Computed values

Q: What does revPBE give for the (100) surface of LaRhGe3 (I4mm) (8.9 Å film)?
A: The mean density of states in a window of roughly ±0.2 eV centred on E_F is 0.501 states/eV per atom.

Q: What does DFT (PBE) give for the (110) surface of half-Heusler NiMnSb (F-43m) (8.4 Å film)?
A: The mean density of states in a window of roughly ±0.2 eV centred on E_F is 0.335 states/eV per atom, the degree of spin polarisation around E_F is 62.71 % and the highest spin magnetic moment among all atomic sites is 3.843 Bohr magnetons.

Q: What does PBE+D3(BJ) give for a freestanding sheet of ReMoSe4 (Pmma, #51) (N = 2 layers)?
A: The mean density of states in a window of roughly ±0.2 eV centred on E_F is 0.413 states/eV per atom.

Q: What does DFT (r2SCAN) give for W2NbS6 (Cm, #8)?
A: The mean density of states in a window of roughly ±0.2 eV centred on E_F is 0.302 states/eV per atom.

Q: What does DFT (PBEsol) give for a (11-20)-oriented surface of MoAlNb (P3m1, #156) (slab thickness = 9.0 Å)?
A: The mean density of states in a window of roughly ±0.2 eV centred on E_F is 0.881 states/eV per atom.

Q: What does DFT (PBE) give for a (100)-oriented surface of PdCoSi2 (P21, #4) (slab thickness = 13.8 Å)?
A: The mean density of states in a window of roughly ±0.2 eV centred on E_F is 0.478 states/eV per atom.

Task: estimate the DFT (LDA) result for the (100) surface of orthorhombic NiGe (Pnma) (5.4 Å film).
Answer: mean density of states in a window of roughly ±0.2 eV centred on E_F 0.690 states/eV per atom

Task: estimate the DFT (PBEsol) result for W4Ag (I4/mmm).
Answer: mean density of states in a window of roughly ±0.2 eV centred on E_F 0.891 states/eV per atom, arithmetic mean of the Voigt and Reuss shear moduli 82.76 GPa, Young's modulus (Voigt–Reuss–Hill average) 223.8 GPa, second-order elastic constant C11 332.6 GPa, second-order elastic constant C12 243.6 GPa and second-order elastic constant C13 210.4 GPa

Task: estimate the DFT (PBEsol) result for a (100)-oriented surface of Zr2HfN3 (C2/m, #12) (slab thickness = 13.7 Å).
Answer: mean density of states in a window of roughly ±0.2 eV centred on E_F 0.338 states/eV per atom

Task: estimate the vdW-DF-C09 result for a (11-20)-oriented surface of Nb2CN (P3m1, #156) (slab thickness = 5.0 Å).
Answer: mean density of states in a window of roughly ±0.2 eV centred on E_F 0.377 states/eV per atom

Q: What does DFT (PBEsol) give for Mo2W (Fmmm, #69)?
A: The mean density of states in a window of roughly ±0.2 eV centred on E_F is 0.582 states/eV per atom and the average band velocity magnitude at E_F is 7.371 10⁵ m/s.

Task: estimate the DFT (PBEsol) result for Ag (elemental silver) (R-3m, #166).
Answer: mean density of states in a window of roughly ±0.2 eV centred on E_F 0.282 states/eV per atom and average band velocity magnitude at E_F 13.19 10⁵ m/s

Q: What does DFT (PBE) give for the (11-20) surface of ZrWC2 (P-6m2) (7.6 Å film)?
A: The mean density of states in a window of roughly ±0.2 eV centred on E_F is 0.523 states/eV per atom.

Task: estimate the DFT (PBEsol) result for the (110) surface of IrCoAl2 (P4/mmm) (8.3 Å film).
Answer: mean density of states in a window of roughly ±0.2 eV centred on E_F 0.601 states/eV per atom and highest spin magnetic moment among all atomic sites 0.000 Bohr magnetons

Q: What does DFT (PBE) give for TiPtSiGe (Pmn21)?
A: The mean density of states in a window of roughly ±0.2 eV centred on E_F is 0.422 states/eV per atom.

Q: What does DFT (PBE) give for NiCuAl2 (Imm2)?
A: The mean density of states in a window of roughly ±0.2 eV centred on E_F is 0.384 states/eV per atom and the average band velocity magnitude at E_F is 6.628 10⁵ m/s.

Task: estimate the DFT (LDA) result for Pt3Se4Te2 (C2/m).
Answer: mean density of states in a window of roughly ±0.2 eV centred on E_F 0.291 states/eV per atom

Q: What does revPBE give for a (010)-cut slab of ScBaGeSi (roughly 8 angstroms thick, using the ordered phase's crystallographic axes, outermost germanium atoms replaced by tin)?
A: The mean density of states in a window of roughly ±0.2 eV centred on E_F is 0.749 states/eV per atom.

Task: estimate the DFT (LDA) result for the (110) surface of CoNiCdGe (P4mm) (6.0 Å film).
Answer: mean density of states in a window of roughly ±0.2 eV centred on E_F 0.830 states/eV per atom

Task: estimate the DFT (PBE) result for a (010)-oriented surface of NiAl3 (nickel trialuminide) (C2/m, #12) (slab thickness = 6.9 Å).
Answer: mean density of states in a window of roughly ±0.2 eV centred on E_F 0.480 states/eV per atom

Q: What does DFT (PBE) give for the (110) surface of RhCuAl2 (P4/mmm) (8.4 Å film)?
A: The mean density of states in a window of roughly ±0.2 eV centred on E_F is 0.428 states/eV per atom.

Task: estimate the DFT (PBEsol) result for a (100)-oriented surface of FeB-type hafnium monosilicide (slab thickness = 13.7 Å).
Answer: mean density of states in a window of roughly ±0.2 eV centred on E_F 0.508 states/eV per atom

Q: What does DFT (LDA) give for a (10-10)-oriented surface of HfTi2CN2 (P-3m1, #164) (slab thickness = 5.3 Å)?
A: The mean density of states in a window of roughly ±0.2 eV centred on E_F is 0.551 states/eV per atom.

Task: estimate the DFT (LDA) result for a freestanding sheet of α-titanium tribromide (layer count 1).
Answer: mean density of states in a window of roughly ±0.2 eV centred on E_F 0.758 states/eV per atom, degree of spin polarisation around E_F 98.26 % and highest spin magnetic moment among all atomic sites 0.855 Bohr magnetons

Q: What does PBE+D3(BJ) give for a freestanding sheet of HgPBr (Cm, #8) (N = 5 layers)?
A: The mean density of states in a window of roughly ±0.2 eV centred on E_F is 0.130 states/eV per atom.

Q: What does r²SCAN+rVV10 give for a (0001)-oriented surface of Fe2S3 (ferric sulfide) (R-3c, #167) (slab thickness = 4.6 Å) (remark: doubtful)?
A: The mean density of states in a window of roughly ±0.2 eV centred on E_F is 1.156 states/eV per atom.

Task: estimate the DFT (LDA) result for a (110)-oriented surface of NiNbSi (F-43m, #216) (slab thickness = 3.9 Å).
Answer: mean density of states in a window of roughly ±0.2 eV centred on E_F 1.287 states/eV per atom

Task: estimate the PW91 result for a (001)-oriented surface of Sn4Ni3 (C2/m, #12) (slab thickness = 10.2 Å).
Answer: mean density of states in a window of roughly ±0.2 eV centred on E_F 0.623 states/eV per atom

Task: estimate the r²SCAN+rVV10 result for a freestanding sheet of Ti2CTe2 (I4/mmm, #139) (N = 2 layers).
Answer: mean density of states in a window of roughly ±0.2 eV centred on E_F 0.673 states/eV per atom

Q: What does DFT (r2SCAN) give for the (110) surface of Co2PdNi2 (I4mm) (7.1 Å film)?
A: The mean density of states in a window of roughly ±0.2 eV centred on E_F is 0.873 states/eV per atom, the degree of spin polarisation around E_F is -72.52 % and the highest spin magnetic moment among all atomic sites is 2.160 Bohr magnetons.

Q: What does DFT (PBEsol) give for a (110)-oriented surface of NbVO4 (I41md, #109) (slab thickness = 7.0 Å)?
A: The mean density of states in a window of roughly ±0.2 eV centred on E_F is 0.502 states/eV per atom, the degree of spin polarisation around E_F is 85.87 % and the highest spin magnetic moment among all atomic sites is 1.001 Bohr magnetons.

Task: estimate the DFT (PBE) result for a (101)-oriented surface of L10 PtPd (P4/mmm, #123) (slab thickness = 9.1 Å).
Answer: mean density of states in a window of roughly ±0.2 eV centred on E_F 2.030 states/eV per atom